{"compound": "orthorhombic V2Au", "space_group": "Fmmm", "method": "hybrid DFT (HSE06)", "density of states within about 0.4 eV of the Fermi level [states/eV per atom]": 0.507, "shear modulus (Hill average) [GPa]": 64.21, "Young's modulus (Hill average) [GPa]": 174.4, "Poisson's ratio (Hill average)": 0.358, "longitudinal speed of sound in a polycrystal [km/s]": 5.031, "transverse speed of sound in a polycrystal [km/s]": 2.367}
{"compound": "monoclinic Ca2AgZn5", "space_group": "P21/m", "system": "neutral point defect Ag_i, 32-atom cell", "method": "DFT (LDA)", "density of states within about 0.4 eV of the Fermi level [states/eV per atom]": 0.469}
{"compound": "monoclinic Hf2Zr2Co2In5", "space_group": "P2/m", "system": "neutral point defect Zr_Co, 33-atom cell", "method": "r2SCAN+rVV10", "density of states within about 0.4 eV of the Fermi level [states/eV per atom]": 0.567}
{"compound": "C15 HfFe2", "space_group": "Fd-3m", "system": "point defect Ta_Hf, 12.5% Ta", "method": "DFT (r2SCAN)", "density of states within about 0.4 eV of the Fermi level [states/eV per atom]": 0.507, "spin polarisation near the Fermi level [%]": -0.75, "net spin moment of the cell [μB]": 29.27, "largest spin moment on one atom [μB]": 2.433}
{"compound": "CrTi2ZrN4", "space_group": "R3m", "system": "O substituting for N (next to 3 Cr and 3 Ti), 1 in 16", "method": "DFT (r2SCAN)", "density of states within about 0.4 eV of the Fermi level [states/eV per atom]": 0.335, "spin polarisation near the Fermi level [%]": -5.20, "net spin moment of the cell [μB]": 8.938, "largest spin moment on one atom [μB]": 2.385}
{"compound": "orthorhombic V11Pt", "space_group": "Immm", "method": "DFT (PBEsol)", "density of states within about 0.4 eV of the Fermi level [states/eV per atom]": 1.131, "shear modulus (Hill average) [GPa]": 63.05, "Young's modulus (Hill average) [GPa]": 172.1, "Poisson's ratio (Hill average)": 0.365, "longitudinal speed of sound in a polycrystal [km/s]": 6.075, "transverse speed of sound in a polycrystal [km/s]": 2.802}
{"compound": "In3SbSe2", "space_group": "I4/mmm", "system": "neutral In-on-Sb antisite, 30-atom cell", "method": "hybrid DFT (HSE06)", "density of states within about 0.4 eV of the Fermi level [states/eV per atom]": 0.266}
{"compound": "ZrVN2", "space_group": "P4/mmm", "method": "SCAN", "density of states within about 0.4 eV of the Fermi level [states/eV per atom]": 0.398, "spin polarisation near the Fermi level [%]": 53.37, "largest spin moment on one atom [μB]": 1.949, "energy of mixing from ZrN and VN in the Fm-3m structure [meV/atom]": 6.651}
{"compound": "orthorhombic Y6Zn5Al", "space_group": "Cmmm", "system": "neutral point defect V_Zn (site 3 of 3), 36-atom cell", "method": "BEEF-vdW", "density of states within about 0.4 eV of the Fermi level [states/eV per atom]": 0.880}
{"compound": "MnFe2Si", "space_group": "Fm-3m", "method": "DFT (PBEsol)", "density of states within about 0.4 eV of the Fermi level [states/eV per atom]": 0.827, "spin polarisation near the Fermi level [%]": 84.11, "largest spin moment on one atom [μB]": 2.400}
{"compound": "monoclinic LaY3Si4", "space_group": "Cm", "method": "DFT (r2SCAN)", "density of states within about 0.4 eV of the Fermi level [states/eV per atom]": 0.573, "shear modulus (Hill average) [GPa]": 58.33, "Young's modulus (Hill average) [GPa]": 141.5, "Poisson's ratio (Hill average)": 0.213, "longitudinal speed of sound in a polycrystal [km/s]": 5.825, "transverse speed of sound in a polycrystal [km/s]": 3.519}
{"compound": "CsCl-type CaPd", "space_group": "Pm-3m", "system": "neutral Ca vacancy, 32-atom cell", "method": "SG4", "density of states within about 0.4 eV of the Fermi level [states/eV per atom]": 0.413}
{"compound": "orthorhombic Y-124", "space_group": "Cmmm", "method": "DFT (PBEsol)", "density of states within about 0.4 eV of the Fermi level [states/eV per atom]": 0.250}
{"compound": "θ-Al2Cu", "space_group": "I4/mcm", "system": "V substituting for Cu, 6.25% V", "method": "DFT (r2SCAN)", "density of states within about 0.4 eV of the Fermi level [states/eV per atom]": 0.362}
{"compound": "monoclinic LaAuZn2Si", "space_group": "C2", "system": "point defect Ge_Si, 1 in 5", "method": "DFT (r2SCAN)", "density of states within about 0.4 eV of the Fermi level [states/eV per atom]": 0.343}
{"compound": "tetragonal V4W5", "space_group": "I4/mmm", "method": "DFT (r2SCAN)", "density of states within about 0.4 eV of the Fermi level [states/eV per atom]": 0.774}
{"compound": "Sr2Ag4BiSb3", "space_group": "C222", "system": "As substituting for Sb (4-fold site), 1 in 9", "method": "optB88-vdW", "remark": "doubtful", "density of states within about 0.4 eV of the Fermi level [states/eV per atom]": 0.249}
{"compound": "monoclinic ordered Sn0.125Si0.875", "space_group": "P21/m", "method": "mBEEF", "density of states within about 0.4 eV of the Fermi level [states/eV per atom]": 0.123}
{"compound": "LaV2Si2C", "space_group": "P4/mmm", "system": "Pb substituting for Si, 1 in 8", "method": "DFT (PBEsol)", "density of states within about 0.4 eV of the Fermi level [states/eV per atom]": 0.664}
{"compound": "tetragonal YFeSi", "space_group": "P4/nmm", "method": "hybrid DFT (HSE06)", "density of states within about 0.4 eV of the Fermi level [states/eV per atom]": 0.499}
{"compound": "tetragonal Ag2ZnAlTe4", "space_group": "I-4", "system": "point defect Sn_Al, 1 in 4", "method": "r2SCAN+SOC", "density of states within about 0.4 eV of the Fermi level [states/eV per atom]": 0.423}
{"compound": "Ca2Pt6Si3", "space_group": "P31m", "system": "In substituting for Si, 1 in 9", "method": "WC", "density of states within about 0.4 eV of the Fermi level [states/eV per atom]": 0.394}
{"compound": "Ca3Co4Si4", "space_group": "I-42m", "system": "Sb substituting for Si, 1 in 12", "method": "r2SCAN+SOC", "density of states within about 0.4 eV of the Fermi level [states/eV per atom]": 0.517}
{"compound": "CrAu12Ag3", "space_group": "P4/mmm", "system": "neutral Ag vacancy (site 2 of 2), 32-atom cell", "method": "BEEF-vdW", "density of states within about 0.4 eV of the Fermi level [states/eV per atom]": 0.351, "spin polarisation near the Fermi level [%]": 7.94, "net spin moment of the cell [μB]": 8.771, "largest spin moment on one atom [μB]": 3.773}